scandium-doped wurtzite AlN (27.1% of cation sites), cell and ions relaxed to zero stress, one Al$_{35}$Sc$_{13}$N$_{48}$ SQS cell, single ferroelectric domain
functional: DFT-LDA
elastic constant C11: 323 GPa
elastic constant C12: 155 GPa
elastic constant C13: 138 GPa
elastic constant C33: 223 GPa
elastic constant C44: 102 GPa

near-interface N vacancy in Si$_4$O$_5$N$_2$/Si(001), 3.4 Å from interface 1 in a-Si$_4$O$_5$N$_2$, coordinated by 3 Si
functional: HSE06 hybrid DFT
remark: one site in one model; the defect moves or rebonds away from this site; includes a wider rearrangement of the stack; this method missed its lab check
transition level above valence band of Si (+1/0): 1.00 eV
transition level below conduction band of Si (+1/0): 0.12 eV
transition level above valence band of amorphous Si4O5N2 (+1/0): 3.39 eV
transition level below conduction band of amorphous Si4O5N2 (+1/0): 2.61 eV

GaN (wurtzite), Mg content 12.5% and Hf content 12.5% of cation sites, fully relaxed Ga$_{36}$Mg$_6$Hf$_6$N$_{48}$ supercell, one special quasi-random structure
functional: r²SCAN+rVV10
remark: the same calculation in HSE06 missed its lab check
calculated band gap (counting any defect levels): 2.0 eV

Rh_1 on clean GaN(10$\bar{1}$0)
functional: transition-state theory on HSE06//r²SCAN+rVV10 with r²SCAN+rVV10's prefactor
remark: the same calculation in r2SCAN+rVV10 missed its lab check on barriers
rate per path of hopping in the second easiest direction (25 °C): 0.00017 s⁻¹
rate per path of hopping in the second easiest direction (100 °C): 0.30 s⁻¹
rate per path of hopping in the second easiest direction (250 °C): 1500 s⁻¹
rate per path of hopping in the second easiest direction (400 °C): 170000 s⁻¹

P_Al defect in the first atomic plane of the Al-terminated (001) facet of θ-CuAl$_2$
functional: r²SCAN+rVV10 on rescaled rev-vdW-DF2 geometries
remark: the same calculation in rev-vdW-DF2 missed its lab check on pure metals
substitution energy (P taken from gaseous PH3 minus 3/2 H2, Al returned to solid Al): -0.14 eV
segregation energy (from the like site 4.7 Å deep, negative if this site is favored): -0.69 eV

BN (F-43m), Si on B's site next to interstitial H, in its lowest form at each charge
functional: r2SCAN meta-GGA
remark: the pair may not be bound; not checked against measurements
lowest principal value of the elastic dipole (positive if it expands the crystal) (charge +2, Fermi level at the valence band top): 21.5 eV
middle principal value of the elastic dipole (positive if it expands the crystal) (charge +2, Fermi level at the valence band top): 22.6 eV
highest principal value of the elastic dipole (positive if it expands the crystal) (charge +2, Fermi level at the valence band top): 42.5 eV

4H-SiC (No. 186), pair made of a silicon vacancy and nitrogen incorporated on the silicon sublattice, ground-state configuration along the migration path
functional: DD-r²SCAN
remark: not checked against measurements
relaxation volume (charge -2, Fermi level at the valence band top): -8.4 Å³
relaxation volume (charge -2, Fermi level at the conduction band bottom): -9.4 Å³

bare TiN(100) slab, MoO2Cl2 adsorbed on a full inhibitor layer of pyridine (bound by pyridine → C5H4N* + ½ H2; 4.5 per nm²), less one molecule per cell,, lateral cell area: 1.78 nm²
functional: optB88-vdW//r²SCAN+rVV10
remark: not checked against measurements; the adsorbed precursor is ionized, so this holds only at about one per cell
molecular adsorption energy (negative if bound): -1.24 eV